Formula  Space group  System  Functional  Remark  Result
single Sc atom on free-standing monolayer 1H-MoTe₂ with one Te of the top layer substituted by O  -  where the adatom comes to rest from above, 2D periodic sheet model with 63 atoms  r2SCAN+rVV10  -  highest filled level relative to the vacuum (on the atom's side) -4.05 eV; lowest empty level relative to the vacuum (on the atom's side) -3.59 eV
Al(CH₃)F* on Al/Ru-terminated RuAl(110)  -  -  RPBE//rev-vdW-DF2  the same calculation in rev-vdW-DF2 missed its lab check; some starts fell apart, so it may be short-lived  formation energy (against Al(s), CH4(g), HF(g) and H2(g)) -1.59 eV
a single Ag adatom on graphene under 1.5% of biaxial tension  -  -  transition-state theory on r2SCAN+rVV10  this method missed its lab check on barriers; the prefactor is assumed, and may be tenfold off; only a scale, as the barrier is under 3 kT  rate per path of hopping in the easiest direction (25 °C) 6e+12 s⁻¹; rate per path of hopping in the easiest direction (100 °C) 7.5e+12 s⁻¹; rate per path of hopping in the easiest direction (250 °C) 1.1e+13 s⁻¹; rate per path of hopping in the easiest direction (400 °C) 1.4e+13 s⁻¹
interstitial Ir in amorphous Al₂SiO₅  -  defect charge +1, ensemble average over cells  PBEsol on r2SCAN geometries  not checked against measurements; a learned potential made the glass; a saddle is unconfirmed  barrier to migrate 10 Å from its lowest site 2.69 eV
the gas-phase ligand exchange SnCl4 + BBr3 → SnBrCl3 + BBr2Cl  -  -  CCSD(T)//ωB97X-D3(BJ)  not checked against measurements  reaction enthalpy at 298 K -23.0 kJ/mol
non-crystalline Na₂Si₂O₅  -  one N2 molecule, at one cell's bottleneck, in a ring of 4 Na, 3 Si and 7 O atoms, centred 1.28 Å from the nearest atom of the undisturbed glass, closest contact N to Na 2.48 Å  transition-state theory on r2SCAN+rVV10  not checked against measurements; a learned potential made the glass; bonds of the glass change; a lower path may be missing; uncertain by an order of magnitude or more; a real film may be far more permeable  log10 of the permeability in mol/(m s Pa) (that cell's, dilute gas, 25 °C) -40.0; log10 of the permeability in mol/(m s Pa) (that cell's, dilute gas, 200 °C) -30.9; log10 of the permeability in mol/(m s Pa) (that cell's, dilute gas, 400 °C) -26.1
aqueous conversion of [Mn(C3H4N2)2(H2O)4]²⁺ (octahedral, sextet, ligand bound by 2 ring N, protonated at ring N ×2) to [Mn(C3H4N2)2(H2O)5]²⁺ (pentagonal bipyramidal, sextet, ligand bound by 2 ring N, protonated at ring N ×2)  -  balanced by liquid water; ligand, in any protonation state: imidazole  r2SCAN-D4/SMD//B3LYP-D4 with no outer waters  not checked against measurements  standard Gibbs energy change at 25 °C 19.2 kJ/mol
Pca2_1 HfO₂ (110) slab in vacuum (8 cation layers)  -  36 Å² surface cell with 1 O chemisorbed on each side in a peroxide configuration, polar along [001]  PBEsol on r2SCAN+rVV10 geometries  not checked against measurements  energy change from the bare film (per O added as a peroxide, taking up O2, negative if favorable) -0.046 eV; magnitude of the difference between its faces' vacuum levels 0.00 eV
reaction SiH₄* → SiH₃* + H* on Si-terminated IrSi(011) (axes b < a < c) precovered with 5.7 F per nm²  -  simulation cell of 1.57 nm² in the surface plane  optB88-vdW//rev-vdW-DF2  the same calculation in rev-vdW-DF2 missed its lab check on clean surfaces' barriers; the surface itself rearranges; an adsorbed state may be short-lived; the layer rearranges into a lower form than its reference; the layer has a lower arrangement that the search missed; the saddle has no imaginary mode on a rigid slab  reverse activation barrier from the separately adsorbed products 0.96 eV
outward hydrogen transport at the (101̄1)-oriented ruthenium surface  -  at 15.1 H nm⁻² (10 in the cell), for the most weakly bound atom with the others left on the surface: lowest-energy site down to 2.15 Å → lowest-energy surface site, tunneling ignored  rev-vdW-DF2 + harmonic transition-state theory  not checked against measurements; the saddle leads to a state with another adatom moved  log10 of the rate constant in s⁻¹ (200 °C) 7.7; log10 of the rate constant in s⁻¹ (300 °C) 8.6; log10 of the rate constant in s⁻¹ (400 °C) 9.3
CH3 adsorbed on Al/Sc-terminated Al3Sc(111) precovered with 5.2 I per nm²  -  1.16 nm² cell  rev-vdW-DF2  -  shortest bond from adsorbate C to surface Al 2.08 Å; shortest bond from adsorbate C to surface Sc 2.60 Å; shortest bond from adsorbate H to surface Sc 2.29 Å; longest C-H bond length within the adsorbate 1.11 Å
amorphous InGaZnO₄ generated with a cooling rate of 3 K/ps  -  Ga atom (with a share of the trapped electrons; neighbours O at 1.83 and 1.90 Å; H at 1.65 Å; nearest metal In at 2.86 Å; 1.37 Å from the defect) at an O vacancy with one H 2.3 Å away (charge -1; as H on metal; the missing O was bonded to 2 In and 1 Ga; the metals nearest to the vacant site are Ga at 1.4 Å, In at 1.8 Å, In at 2.2 Å, Ga at 3.3 Å and Zn at 3.5 Å)  r2SCAN  such values missed their lab check; a learned potential made the glass; metals trap two of the electrons, and in HSE06 such forms are almost never as stable as charge +1  quadrupole coupling C_Q of ⁷¹Ga 11.3 MHz; field-gradient asymmetry η 0.46
reaction cyclo[C(CH3)CH2CH2CHCH]* → MeCpH* + H* on Al-terminated D023-ZrAl3(110)  -  MeCpH: 1-methylcyclopentadiene  r2SCAN+rVV10//rev-vdW-DF2  not checked against measurements  reaction energy (each species adsorbed separately) 0.41 eV
wurtzite AlN  P63mc  S on N's site next to a vacancy of Al, charge +1, spin 3/2, about Cs symmetry, nucleus: Al with 4 N at 1.88 to 1.89 Å, 1.88 Å from the atom with the most spin, mean of 2 alike, the lower in isotropic coupling's size of 2 such  r2SCAN on HSE06 geometries  the ground state is unsure  quadrupole coupling eQVzz/h of ²⁷Al 3.79 MHz; net spin on the atom (in its Voronoi cell) -0.001 electrons
4H-SiC  P63mc  As on Si's site next to interstitial F, 4H polytype, charge 0, on the Si site with 4 C at 1.88 to 1.89 Å, atom: C with 3 Si at 1.85 to 1.96 Å, 1 As at 1.95 Å and 1 F at 2.26 Å, 2.0 Å from the defect  r2SCAN ΔSCF  such values missed their lab check  core-level C 1s binding-energy shift (relative to the same site in the perfect crystal) 0.51 eV; core-level C 1s binding-energy shift (relative to the mean over C's sites in the perfect crystal) 0.48 eV; initial-state part of the C 1s shift (relative to the same site in the perfect crystal) 0.70 eV; final-state (screening) part of the C 1s shift (relative to the same site in the perfect crystal) -0.19 eV
the aqueous equilibrium [Sn(HSO4)(H2O)4]⁺ ⇌ [Sn(SO4)(H2O)3] + H2O + H⁺  -  ligand, in any protonation state: sulfate  ωB97M-V/SMD//B3LYP-D4 with 12 explicit outer waters plus a DLPNO-CCSD(T) correction found without them  the same calculation in ωB97M-V/SMD missed its lab check; the method's mean absolute error on like measurements is 1.9 log units  pKa at 25 °C -2.7
bare non-crystalline Al₂O₃  -  surface Al atom (bonded to 5 O; 2.4 Å below the adsorbate-free surface's top heavy atom) beside intact adsorbed acetic acid, surface coverage 0.90 nm⁻²  PBEsol ΔSCF on r2SCAN+rVV10 geometries  one small patch, and a learned potential made the glass; at best metastable, as a reacted form is lower  core-level Al 2p3/2 binding-energy shift (relative to the substrate's own line) 0.18 eV
ZnO(0001) (wurtzite, hydroxylated, 5.6 bridging OH/nm²)  -  C atom (in C4H12InN2; bonded to 3 H and N; C-N 1.44 Å; one of 2 alike) of the adsorbed product of the step O-H* + In(NMe2)3 → O-In(NMe2)2* + HNMe2, surface coverage 0.92 nm⁻²  HSE06 ΔSCF on r2SCAN+rVV10 geometries  its lab check passed, but had no case like this; the slab has an unscreened polarization field; the slab's own field lowers the top's lines by roughly 0.2 eV against the substrate's; the product may have lower forms  core-level C 1s binding energy (from the vacuum level of the adsorbate-free surface, calibrated to one measured line) 288.40 eV
amorphous phase of In-Ga-Zn-O with 5:1:6 cation stoichiometry  -  In atom (bonded to 5 O; to 6 O without the defect; 2.62 Å from the defect) at interstitial H (charge -1; as a hydroxyl; nearest metals In at 2.6 Å, In at 2.6 Å, In at 2.6 Å, Ga at 2.7 Å and Zn at 2.9 Å)  HSE06 on r2SCAN geometries  such values missed their lab check, which had only other elements; a learned potential made the glass; it may ionize in a larger cell; metals trap two of the electrons, and in HSE06 such forms are almost never as stable as charge +1; includes a lasting rearrangement of the glass  quadrupole coupling C_Q of ¹¹⁵In -225 MHz
amorphous Al2O3 on amorphous SiO2  -  Si atom (bonded to 4 O at 1.58 to 1.65 Å; 3.1 Å from the defect's centre; 6.1 Å into the amorphous SiO2 from the other interface) at an O vacancy (charge +2; 4.8 Å into the amorphous SiO2 from the interface) in a stack  HSE06 ΔSCF  atoms' shifts narrowly missed their lab check; one small model of the interface; atoms move off their sites; the frozen core made Si's shifts 12% too large in test molecules  core-level Si 2p binding-energy shift (relative to the mean line inside the amorphous SiO2 without the defect) 1.05 eV
Ga3AlP4  P-43m  Zr on Ga's site, an ordered alloy, with the pure elements as reservoirs  r2SCAN with HSE06 band edges  not checked against measurements  formation energy with Fermi level in mid gap 0.55 eV; most stable charge with Fermi level in mid gap 1 e
(101) surface of α-cristobalite SiO₂ with 4.9 NH₂ groups per nm²  -  band of the free N-H stretch of weakly hydrogen-bonded NH2 bonded to Hf and Si (one mode per cell) at the reacting site after the step N-H* + HfCl4 → N-HfCl3* + HCl, lateral cell size 1.6 nm²  HSE06-D3(BJ)  one of several forms of this termination; the product may have lower forms  mean length of the stretching bonds 1.014 Å
monoclinic Ga₂O₃  -  Sr_Ga defect, octahedral Ga position, defect charge -1, N_defect = 1 x 10^20 cm^-3, carrier scattering of phonons omitted  r2SCAN + T-matrix and Boltzmann transport  this method missed its lab check on dopants that give free carriers  mean phonon-defect scattering rate from the mass change alone (1.5 THz) 0.030 ns⁻¹; mean phonon-defect scattering rate from the mass change alone (2 THz) 0.12 ns⁻¹; mean phonon-defect scattering rate from the mass change alone (3 THz) 0.76 ns⁻¹; mean phonon-defect scattering rate from the mass change alone (4 THz) 5.1 ns⁻¹; mean phonon-defect scattering rate from the mass change alone (6 THz) 4.1 ns⁻¹
Al1 As4 In3  P4̄3m, #215  Sc_Al defect, ordered phase of the alloy  HSE06  -  only stable charge 0.00 e
Hf1 O4 Zr1  Pc, #7  W_Hf–Hᵢ complex, polar orthorhombic phase, Hf and Zr in alternate (001) planes, charge +1, C1 symmetry, local vibrational mode: the highest of 3, mainly a stretch of O-H  r2SCAN  -  share of the mode's kinetic energy (on the defect's H) 0.94; share of the mode's kinetic energy (on an O 0.97 Å from the defect's H) 0.06
Na segregated at the Σ3 (111)[11̄0] symmetric tilt grain boundary in fcc Cu  -  0.66 nm² per solute atom  r2SCAN  this method missed its lab check  segregation energy from a substitutional site in bulk Cu (negative if bound) (most stable site) 0.00 eV
zircon-type HfSiO₄  -  La_Hf–V_O complex, charge +1, atom: Hf with 7 O at 2.03 to 2.40 Å, 2.5 Å from the defect  HSE06 ΔSCF on r2SCAN geometries  such values missed their lab check, which had only other elements; the frozen core may make Hf's shifts 10 to 20% too large  core-level Hf 4f binding-energy shift (relative to the perfect crystal) 0.52 eV
clean β-Si₃N₄(101̄0) surface  -  C atom (in C6H6N; bonded to N and 2 C) of reacted aniline (split into C6H6N (on Si) and H (on N)), surface coverage 0.76 nm⁻²  HSE06 ΔSCF on r2SCAN+rVV10 geometries  its lab check passed, but had no case like this; other products may be lower; less sure, as electrons probably drifted into a level that the hole pulls down  core-level C 1s binding energy (from the vacuum level of the adsorbate-free surface, calibrated to one measured line) 292.55 eV
the first transition state in the aqueous cleavage of the Si-O bond of Si(OH)3-OSi(OH)3 (a cluster model of SiO2) by HF  -  1 further explicit water, etchant at 1 mol/L, associative path; at this point: Si-F forms and H transfer  ωB97M-V/SMD//B3LYP-D4  -  Si-O Wiberg bond order (bond to the leaving group) 0.65; intrinsic atomic orbital charge on the central Si 1.91 e; intrinsic atomic orbital charge on the leaving O -1.03 e; Si-F Wiberg bond order (forming bond) 0.26
H2C2O4-mediated scission of the Ga–N bond of the GaN cluster model Ga(OH)₂(H₂O)-NHGa(OH)₂(H₂O) in water  -  explicit solvation by 3 further H2O, 1 mol dm⁻³ etchant, mechanism in which the metal first coordinates the new ligand  ωB97M-V/C-PCM//B3LYP-D4  this method missed its lab check; includes the metal's uptake of water; the metal may hold too few waters; forms with a further bridge, which can be much lower, were left out  Gibbs energy of the reactant complex relative to the separated reactants (25 °C) -15.4 kJ/mol; Gibbs energy of the first transition state relative to the separated reactants (Ga-O forms and H transfer, 25 °C) -22.4 kJ/mol; Gibbs energy of the first intermediate relative to the separated reactants (with the bond whole and a new group other than water on the metal, 25 °C) -35.7 kJ/mol; Gibbs energy of the second transition state relative to the separated reactants (Ga-O forms, 25 °C) -33.3 kJ/mol; Gibbs energy of the second intermediate relative to the separated reactants (with the bond whole and a new group other than water on the metal, 25 °C) -77.0 kJ/mol; Gibbs energy of the product complex relative to the separated reactants (25 °C) -115.1 kJ/mol
reaction Co(acac)3* → Co(acac)2* + acac* on Si-terminated CoSi2(111) precovered with 6.1 H per nm²  -  1.49 nm² cell, acac: acetylacetonate  optB88-vdW//rev-vdW-DF2  the same calculation in rev-vdW-DF2 missed its lab check on clean surfaces' barriers; DFT didn't follow the whole path; the clean surface's value is doubtful  energy of the transition state less that on the clean surface, both relative to the gas 0.38 eV
the third transition state in the aqueous cleavage of the Ge-Si bond of Ge(SiH3)(OH)2-SiH3 (a cluster model of SiGe) by OH⁻  -  1 further explicit water, etchant at 1 mol/L, associative path; at this point: H transfer  B3LYP-D4/C-PCM  -  Ge-Si distance (bond to the leaving group) 4.077 Å; magnitude of the imaginary frequency 1193 cm-1